scandium nickel silicide (ScNiSi₃) (Cmmm) / r²SCAN (remark: metallic, and in good metals electrons carry most of the heat) / electronic contribution to the thermal conductivity at 300 K (Wiedemann–Franz law) 31 W m⁻¹ K⁻¹ / Pugh's ratio B/G 1.54 / compressional wave velocity 7.81 km/s / vt 4.60 km/s / average sound speed v_avg 5.10 km/s / Debye temperature θD 615 K / κ_min 1.6 W m⁻¹ K⁻¹
C₂₂H₁₈Ag₄N₄O₈ (P-1) / r2SCAN+rVV10 / VB1–VB2 splitting 0.01 eV
Pd14CuBi (Amm2) / r²SCAN / principal component of the electric field gradient at the copper site 4.61 ×10²¹ V/m² / EFG asymmetry (Cu) 0.07 / unsigned quadrupole coupling constant (QCC) of Cu 24.5 MHz / highest zero-field quadrupole resonance frequency of the Cu nuclei 12.3 MHz / principal component of the electric field gradient at the bismuth site 9.56 ×10²¹ V/m² / EFG asymmetry (Bi) 0.46
MoO₁₀Se₂Y₂ (P-1) / r²SCAN / O 2p orbital occupancy per atom 4.8 / VBM-referenced center of mass of the occupied O 2p partial DOS -2.75 eV
calcium magnesium tin chloride (CaMg₂SnCl₈) (P2/m) / r2SCAN+rVV10 / mean Bader charge on calcium atoms 1.60 e / mean Bader charge on magnesium atoms 1.75 e / mean Bader charge on tin atoms 1.36 e / mean Bader charge on chlorine atoms -0.81 e
Ca₃Mo₂O₁₂Si₃ (Ia-3d) / r2SCAN+U / net magnetic moment μ 0.0 μB per atom
ClGdH₂O₂ (Pnma) / r2SCAN+rVV10 / VBM offset between the two spin channels 0.01 eV / energy separation between the spin-up and spin-down conduction band minima 0.04 eV
rubidium cadmium bromide (Rb₄CdBr₆) (R-3c) / HSE / computed band gap Eg 4.5 eV
intermetallic Ca₂AgIn₇ (P-4m2) / r²SCAN / Drude plasma frequency 4.24 eV / r.m.s. Fermi speed 9.18 ×10⁵ m/s / product of resistivity and mean free path 26.0 ×10⁻¹⁶ Ω m² / minimum plasma frequency 2.16 eV / largest principal plasma frequency 4.96 eV / resistivity × MFP along the best axis 19.2 ×10⁻¹⁶ Ω m²
magnesium nickel boride (MgNiB₄) (Pbam) / r²SCAN / V/N 9 Å3/atom
lanthanum zirconium oxide (La₂Zr₂O₇) (Cmc2₁) / r²SCAN / VB1–VB2 splitting 0.00 eV
intermetallic Li₄CaIn₈ (I4/mmm) / r²SCAN / ⟨V_Bader⟩(Li) 3.8 Å³ / ⟨V_Bader⟩(Ca) 16.6 Å³ / ⟨V_Bader⟩(In) 32.0 Å³
intermetallic Sr₂Pd₅Ag₅ (Pmmm) / r²SCAN / L* 79 / CIELAB a* 0.00 / color parameter b* 1 / CIELAB chroma 1
intermetallic Zr₆NiZn₂ (P-62m) / r²SCAN / G 44.3 GPa / E 116 GPa / Poisson's ratio σ 0.31 / density 6.87 g/cm³ / bulk modulus B 104 GPa / Ranganathan–Ostoja-Starzewski anisotropy index 0.07
thallium cerium bromide (TlCeBr₄) (C2/c) / r2SCAN+U / Js 0.051 T
BrCaFeO₂ (C2/m) / r2SCAN+U shifted to the HSE06 gap / refractive index n for 589 nm light polarised almost normal to the a–b plane 1.92 / refractive index at 589 nm in a direction 42° from the b axis 2.03 / index of refraction at 42° to the a-axis for a wavelength of 589 nm 2.04
Mg₂OS (Pmmn) / r²SCAN / G 63.9 GPa / E 158 GPa / Poisson's ratio σ 0.24 / density 2.90 g/cm³ / bulk modulus B 98.7 GPa / Ranganathan–Ostoja-Starzewski anisotropy index 0.60
barium zinc antimonide (BaZnSb₂) (I4/mmm) / r2SCAN+rVV10 / D(EF) 0.13 per eV per atom
bismuth selenide (Bi₈Se₃) (R-3m) / r2SCAN+rVV10 / ⟨V_Bader⟩(Bi) 32.7 Å³ / ⟨V_Bader⟩(Se) 31.3 Å³
Y4GeSbSe2 (P2/m) / r2SCAN+rVV10 / interband imaginary permittivity ε″ at 3 eV 8.3 / interband imaginary permittivity ε″ at 5 eV 8.3
manganese titanium oxide (MnTi₃O₈) (P6₃mc) / HSE / computed band gap Eg 3.6 eV
C₂₀H₂₀Br₄I₂N₄ (P-1) / r2SCAN+rVV10 / E above hull 332 meV/atom / cohesive energy of the solid 4.56 eV/atom / density 2.50 g/cm³ / energy of formation including the spin-orbit interaction 0.019 eV/atom
Ba3ZnIn4 (Pmmn) / r²SCAN / single-crystal elastic constant C44 3.8 GPa / single-crystal elastic constant C55 24.1 GPa / single-crystal elastic constant C66 14.6 GPa
CS₂Te₃Y₆ (C2/m) / r²SCAN / NN Y–C separation 2.54 Å / NN Y–S separation 2.78 Å / NN Y–Te separation 3.07 Å
intermetallic PdAu₁₅ (P-6m2) / r²SCAN / ⟨V_Bader⟩(Pd) 15.6 Å³ / ⟨V_Bader⟩(Au) 17.5 Å³
Sc12FeAl3 (Cmmm) / r²SCAN / E_f -0.2 eV/atom
neodymium chromium boride (NdCrB₄) (Pbam) / r²SCAN / ρλ along the worst axis 193 ×10⁻¹⁶ Ω m²
intermetallic Sr₂AgZn₇ (P-4m2) / r²SCAN / Ag 4d orbital occupancy per atom 9.9 / centroid of the occupied Ag 4d PDOS (EF = 0) -5.15 eV / Zn 3d orbital occupancy per atom 10 / centroid of the occupied Zn 3d PDOS (EF = 0) -7.40 eV
intermetallic Nb₅IrPt₄ (P4/mmm) / r²SCAN / ε′(633 nm) -4.4 / imaginary part of the dielectric function at 633 nm 34
intermetallic Mg₄PdAu₅ (C2/m) / r²SCAN / palladium 4d density of states at the Fermi energy per eV per palladium atom 0.21 / gold 5d density of states at the Fermi energy per eV per gold atom 0.058
RbKCO3 (C2/c) / HSE / computed direct gap Eg^dir 5.73 eV / computed band-gap energy (incl. SOC) 5.73 eV
Cl₈H₂PRb (P-1) / r2SCAN+rVV10 / VBM-referenced center of mass of the occupied Cl 3p partial DOS -1.92 eV